{"formula": "Ti4Ca5O13", "sg": "Cmc21", "xc": "DD-PBE0 on r2SCAN+rVV10 geometries", "calculated bandgap energy [eV]": 4.02}
{"formula": "AlRu", "sg": "Pm-3m", "case": "Ti diffusion by exchange with a vacancy, solute Ti substituted for Ru plus an Ru vacancy as the starting pair, whose minimum-energy configuration has Ti on the Al site, rich conditions bounded by the pure elements or by vacancies forming spontaneously, ignoring competing phases", "xc": "PBEsol on r2SCAN geometries", "remark": "the same calculation in r2SCAN missed its lab check; an upper bound; diffusion in real samples may be far faster", "activation energy for diffusion including vacancy formation in the ruthenium-rich limit [eV]": 3.83, "activation energy for diffusion including vacancy formation in the aluminum-rich limit [eV]": 2.58}
{"formula": "reaction Mo((CH3)3CN)2(N(CH3)2)2* → Mo((CH3)3CN)2(CH3NCH2)(N(CH3)2)* + H* on Si-terminated tetragonal MoSi2(112) precovered with 1.8 (CH3)3CN per nm²", "case": "1.65 nm² surface supercell", "xc": "optB88-vdW//rev-vdW-DF2", "remark": "the same calculation in rev-vdW-DF2 missed its lab check on clean surfaces' barriers; the barrier may be far too high, as the path may not begin at the reactant's lowest pose; the surface itself rearranges; only an estimate, as no saddle converged", "energy of the activated complex relative to the reactant in the gas phase [eV]": -0.95, "transition-state destabilization relative to the clean surface, both energies referenced to the gas (positive = less stable) [eV]": 0.91}
{"formula": "F-terminated α-Al2O3(0001) (10.2 F/nm²)", "case": "reaction Al(N2H4)* + 3 F* → Al vacancy + AlF3(N2H4)(g) at a top Al atom (originally bonded to 3 F and 3 O), rebuilt surface, 1.37 nm² simulation cell", "xc": "rev-vdW-DF2//r2SCAN+rVV10", "remark": "not checked against measurements; the surface has many rebuilt forms, and lower ones may exist", "energy cost of releasing the etch product from the surface into the gas phase [eV]": 4.84}
{"formula": "rutile SnO2", "case": "Co at the Sn position, total spin moment of 1 μB in the 0 charge state and 2 μB in the -1 charge state, with a metastable structure in the -1 charge state", "xc": "DD-r2SCAN", "remark": "a lower electronic state was found; such values missed their lab check", "emission bandwidth at 0 K for electron capture by a center of charge 0 [eV]": 0.59, "FWHM at 0 K of the luminescence from hole capture by a centre of charge -1 [eV]": 0.49}
{"formula": "TiSi2", "sg": "Fddd", "case": "I migration by the interstitial mechanism, at rest I takes a site of Si and pushes that atom out", "xc": "RPBE on rescaled r2SCAN geometries", "remark": "not checked against measurements; the small cell strains the interstitial, raising its energy; the small cell strains the saddle, raising its energy; one hop wasn't confirmed by a DFT saddle, so a barrier may be higher", "migration energy for three-dimensional diffusion excluding zero-point energy [eV]": 2.92, "migration energy E_m for three-dimensional diffusion including r2SCAN ZPE [eV]": 2.91}
{"formula": "amorphous GaZnO_x (Ga/Zn = 5/1)", "case": "O atom (bonded to 3 Ga; 2.74 Å from the defect) at an O vacancy (charge 0; the missing O was bonded to 3 Ga; nearest metals Ga at 1.4 Å, Ga at 1.6 Å, Ga at 2.0 Å, Ga at 2.8 Å and Zn at 3.1 Å)", "xc": "LAK on r2SCAN geometries", "remark": "such values missed their lab check; a learned potential made the glass", "¹⁷O QCC (C_Q) [MHz]": 4.39}
{"formula": "ZnF2(101)", "case": "reaction Zn(CH3)2* → Zn vacancy + Zn(CH3)2(g) at a top Zn atom (originally bonded to 5 F), surface unit cell of 1.32 nm²", "xc": "r2SCAN+rVV10", "remark": "not checked against measurements; a state may be metastable", "energy cost of releasing the etch product from the surface into the gas phase [eV]": 1.22}
{"formula": "In adatom on Ta(110)", "xc": "transition-state theory on r2SCAN+rVV10", "remark": "this method missed its lab check on barriers; only a scale, as the barrier is under 3 kT", "jump rate per path along the easiest diffusion direction at 400 °C [s⁻¹]": 1.6e+11}
{"formula": "amorphous TiSi2O6", "case": "reaction Si-O + NH3 → Si-NH2 + H-O of one molecule with one Si-O bond, mean over 3 typical bonds", "xc": "r2SCAN on r2SCAN+rVV10 geometries", "remark": "barely checked against measurements; a learned potential made the glass; probably about 0.2 eV too low, to judge by coupled cluster on molecules; the search is unsure in glasses with a metal; at some sites the attacked bond doesn't fully break; at some sites it includes a lasting rearrangement of the glass", "transition-state energy relative to the gas-phase molecule and pristine glass [eV]": 2.02}
{"formula": "amorphous phase of Y2Si2O7", "case": "reaction Y-O + NH3 → Y-NH2 + H-O of one molecule with one Y-O bond, one typical reaction site, bond length 2.3 Å, first shell of the attacked Y: 7 O, of the leaving O: 4 Y at 98°, 105° and 125° to the bond", "xc": "transition-state theory on r2SCAN+rVV10", "remark": "not checked against measurements; a learned potential made the glass; other bonds change too; the search is unsure in glasses with a metal; the attacked bond doesn't fully break; no tunnelling or back reaction", "log₁₀ of the elementary-step rate constant in s⁻¹ once the molecule has reached the bond, at 400 °C": -7.3, "decadic logarithm of the rate in s⁻¹, normalised per bond, with the dissolved molecules in equilibrium with 1 bar of gas at 400 °C": -13.7, "log₁₀ of the elementary-step rate constant in s⁻¹ once the molecule has reached the bond, at 900 °C": 1.2, "decadic logarithm of the rate in s⁻¹, normalised per bond, with the dissolved molecules in equilibrium with 1 bar of gas at 900 °C": -5.9}
{"formula": "CH2C adspecies on the Al termination of NiAl(100)", "xc": "rev-vdW-DF2", "remark": "this method missed its lab check", "formation energy referenced to gas-phase CH4 and H2 [eV]": 1.94}
{"formula": "3C-SiC", "sg": "F-43m", "case": "Ca at the C position, charge state +2, off-center Ca, free-carrier scattering neglected", "xc": "r2SCAN + T-matrix and Boltzmann transport", "remark": "this method missed its lab check on dopants that give free carriers; the defect's scattering is probably a little low; may not be converged in the phonon mesh; rough, as it's largely extrapolated to long waves", "lattice thermal conductivity (LTC) with 1 × 10^21 defects/cm^3 at T = 300 K [W m-1 K-1]": 76.7}
{"formula": "bare TiN(100) surface", "case": "reacted GaCl3 (split into ClGa (on Ti) and 2 × Cl (on Ti)), coverage 0.86 × 10¹⁴ cm⁻²", "xc": "r2SCAN on r2SCAN+rVV10 geometries", "remark": "other products may be lower", "work function (WF) of the surface with the adsorbed species [eV]": 4.18}
{"formula": "HfO2:(Y,V) in the polar Pca2₁ phase, on 6.25% and 6.25% of cation sites respectively", "case": "zero stress, single Hf28Y2V2O64 SQS cell, homogeneous polarization switching with polar and spacer layers interchanged", "xc": "r2SCAN+rVV10", "remark": "not checked against measurements", "energy difference between the reversed and initial states at fixed dopant positions [meV per formula unit]": 0.3, "spontaneous polarisation along c, taken as half the switched charge [μC cm⁻²]": 46.2}
{"formula": "adsorbate-free Al (111) facet", "case": "surface Al atom (bonded to 6 Al, and to C of the adsorbate; 0.6 Å above the adsorbate-free surface's top heavy atom) beside the adsorbed product of the step AlMe3 → AlMe2* + Me*, coverage 0.91 × 10¹⁴ cm⁻²", "xc": "r2SCAN ΔSCF on r2SCAN+rVV10 geometries", "remark": "its lab check passed, but had no case like this; the product may have lower forms", "E_B(Al 2p3/2) (E_F = 0, calibrated to one experimental line) [eV]": 72.57, "Al 2p3/2 relative binding energy (substrate line set to zero) [eV]": -0.08, "initial-state Al 2p3/2 chemical shift referenced to the substrate signal [eV]": -0.17, "screening component of the substrate-referenced aluminum 2p3/2 binding-energy shift [eV]": 0.09}